DFT results

formula	symmetry	system	method	result
4H-silicon carbide	P63mc, No. 186	Y_C center, on the 2a site with 4 Si neighbours at a mean 1.89 Å	r2SCAN	minimum Y–C interatomic distance in charge state +5 2.50 Å; distance of the Y atom from the lattice site, charge +5 1.01 Å; minimum Y–C interatomic distance in charge state +4 2.49 Å; distance of the Y atom from the lattice site, charge +4 1.00 Å; minimum Y–Si interatomic distance in charge state +3 2.37 Å; distance of the Y atom from the lattice site, charge +3 1.00 Å
cubic diamond (carbon)	-	Y_C center	DD-RSH-CAM	minimum Y–C interatomic distance in charge state -1 1.95 Å; distance of the Y atom from the lattice site, charge -1 0.12 Å